Simulation summary

Task: estimate the PBEsol result for orthorhombic NbNi2Cu (Pmmn).
Answer: density of states within about 0.4 eV of the Fermi level 0.638 states/eV per atom

Q: What does mBEEF give for cubic NiRh3Al8 (Pm-3m)?
A: The density of states within about 0.4 eV of the Fermi level is 0.432 states/eV per atom and the energy of mixing from RhAl2 and NiAl2 in the Fm-3m structure is 5.866 meV/atom.

Task: estimate the HISS result for Mo2AsS2 (P21/m).
Answer: density of states within about 0.2 eV of the Fermi level 0.203 states/eV per atom

Q: What does r2SCAN give for cubic Mg7TiH16 (Fm-3m)?
A: The lattice constant a is 9.353 Å.

Q: What does LDA give for Mn substituting for Cu in Cu6SnWSe8 (F-43m) (1 in 24)?
A: The net spin moment of the cell is 4.092 μB and the largest spin moment on one atom is 3.566 μB.

Q: What does PBEsol give for a (001) film of Ti3Zn2O (about 8 Å thick (on the ordered crystal's own axes))?
A: The work function is 3.7 eV.

Q: What does r2SCAN+rVV10 give for rhombohedral MgTi3O6 (R-3)?
A: The formation energy is -3.2 eV/atom.

Task: estimate the PET-OMat-S (machine-learned potential) result for the (100) surface of D023 ZrAl3 (I4/mmm) (4.0 Å film).
Answer: surface energy 1.6 J/m2

Task: estimate the HISS result for tetragonal RuNi3Al4 (P4/mmm).
Answer: density of states within about 0.4 eV of the Fermi level 0.238 states/eV per atom

Q: What does r2SCAN+rVV10 give for the (11-20) surface of VMo2CrN4 (P3m1) (4.2 Å film)?
A: The surface energy is 3.2 J/m2.

Q: What does rev-vdW-DF2 give for 1T-HfS2?
A: The mean electron effective mass is 0.56 m_e.

Task: estimate the r2SCAN result for the (110) surface of HgZnO2 (I-42d) (3.5 Å film).
Answer: surface energy 0.5 J/m2